Simulation summary

We ran B3LYP-D4/C-PCM on the second intermediate in the aqueous oxidation of the Si-Si bond of Si(SiH3)F2-SiH3 (a cluster model of silicon) by HO2⁻ (6 further explicit waters, etchant at 1 mol/L, multistep oxidation; at this point: adduct) and found that its Si-Si distance (bond to the leaving group) is 2.365 Å, its Si-O distance (new bond) is 1.808 Å and its angle between the new bond and the bond to the leaving group is 87 degrees.
When the transition state in the aqueous cleavage of the Si-Si bond of SiH3-SiH3 (a cluster model of silicon) by water (2 further explicit waters, in pure water, direct path with no adduct; at this point: Si-O forms, Si-Si breaks and H transfer) is calculated with B3LYP-D4/C-PCM, the Si-Si distance (bond to the leaving group) is 2.935 Å, the magnitude of the imaginary frequency is 149 cm-1, the Si-O distance (forming bond) is 1.707 Å and the angle between the forming bond and the bond to the leaving group is 84 degrees.
When the first transition state in the aqueous cleavage of the Si-Si bond of SiH(OH)-Si on an edge of a ten-atom cage cut from silicon and capped with H, as on a (100) face (a cluster model of silicon) by HF with H3O⁺ (3 further explicit waters, etchant at 1 mol/L, its parts already together, associative path; at this point: Si-F forms and H transfer) is calculated with B3LYP-D4/C-PCM, the Si-Si distance (bond to the leaving group) is 2.420 Å, the magnitude of the imaginary frequency is 180 cm-1, the Si-F distance (forming bond) is 2.092 Å and the angle between the forming bond and the bond to the leaving group is 173 degrees.
We ran B3LYP-D4/C-PCM on the second transition state in the aqueous cleavage of the Si-Si bond of Si(OH)3-Si(GeH3)3 (a cluster model of SiGe) by OH⁻ (3 further explicit waters, etchant at 1 mol/L, associative path; at this point: Si-Si breaks) and found that its Si-Si distance (bond to the leaving group) is 2.755 Å and its magnitude of the imaginary frequency is 79 cm-1.
We ran B3LYP-D4/C-PCM on the first transition state in the aqueous oxidation of the Si-Si bond of SiH(SiH3)F-SiH3 (a cluster model of silicon) by peracetic acid with HF (3 further explicit waters, etchant at 1 mol/L, its parts already together, multistep oxidation; at this point: Si-O forms and H transfer) and found that its Si-Si distance (bond to the leaving group) is 2.354 Å, its magnitude of the imaginary frequency is 40 cm-1, its Si-O distance (forming bond) is 2.219 Å and its angle between the forming bond and the bond to the leaving group is 86 degrees.
When gas-phase oxidative addition of Si₂H₆ at Ir(hfac)(CO)₂ to form Ir(SiH₃)₂(hfac)(CO)₂ (hfac: hexafluoroacetylacetonate) is calculated with ωB97X-D3(BJ), the Si-Si distance (broken bond, in the product) is 3.15 Å, the Si-Si Mayer bond order (broken bond, in the product) is 0.13, the Ir-Si distance (shorter new bond in the product) is 2.36 Å, the Ir-Si Mayer bond order (shorter new bond in the product) is 0.90, the Ir-Si distance (longer new bond in the product) is 2.40 Å and the Ir-Si Mayer bond order (longer new bond in the product) is 0.79.
When the first intermediate in the aqueous cleavage of the Si-Si bond of SiH2(SiH3)-SiH3 (a cluster model of silicon) by HF2⁻ (2 further explicit waters, etchant at 1 mol/L, associative path; at this point: adduct) is calculated with B3LYP-D4/C-PCM, the Si-Si distance (bond to the leaving group) is 2.344 Å, the Si-F distance (new bond) is 1.949 Å and the angle between the new bond and the bond to the leaving group is 91 degrees.
We ran B3LYP-D4/C-PCM on the first intermediate in the aqueous cleavage of the Si-Si bond of Si(OH)3-Si(SiH3)2GeH3 (a cluster model of SiGe) by F⁻ (3 further explicit waters, etchant at 1 mol/L, associative path; at this point: adduct) and found that its Si-Si distance (bond to the leaving group) is 2.361 Å, its Si-F distance (new bond) is 1.776 Å and its angle between the new bond and the bond to the leaving group is 87 degrees.
We ran B3LYP-D4/C-PCM on the second intermediate in the aqueous cleavage of the Si-Si bond of Si(SiH3)3-SiH3 (a cluster model of silicon) by water (helped by NH3) (3 further explicit waters, etchant at 1 mol/L, associative path; at this point: with the bond broken and a new group on the center) and found that its Si-Si distance (bond to the leaving group) is 4.144 Å, its Si-O distance (new bond) is 1.676 Å and its angle between the new bond and the bond to the leaving group is 43 degrees.
We ran B3LYP-D4/C-PCM on the third transition state in the aqueous cleavage of the Si-Si bond of SiH2F-SiH3 (a cluster model of silicon) by water (helped by NH3) (3 further explicit waters, etchant at 1 mol/L, associative path; at this point: H transfer) and found that its Si-Si distance (bond to the leaving group) is 4.129 Å and its magnitude of the imaginary frequency is 499 cm-1.
When the first transition state in the aqueous oxidation of the Si-Si bond of Si(SiH3)3-SiH3 (a cluster model of silicon) by peracetic acid with HF (3 further explicit waters, etchant at 1 mol/L, its parts already together, multistep oxidation; at this point: Si-O forms and H transfer) is calculated with B3LYP-D4/C-PCM, the Si-Si distance (bond to the leaving group) is 2.476 Å and the magnitude of the imaginary frequency is 93 cm-1.